Simulation summary

## platinum(001) in contact with niobium pentoxide (110)
r2SCAN+rVV10 results
remark: this method failed a lab check: a work of adhesion's change between two substrates
work of separation: 1.11 J/m²
work of adhesion (at most twice the metal's surface energy): 1.11 J/m²
contact angle: 124 degrees

## cubic ScNiBi(110) on a cubic ScNiSb(110) substrate
r2SCAN+rVV10 results
work of separation: 3.24 J/m²
shortest distance across: 2.59 Å
interface dipole: 0.00 eV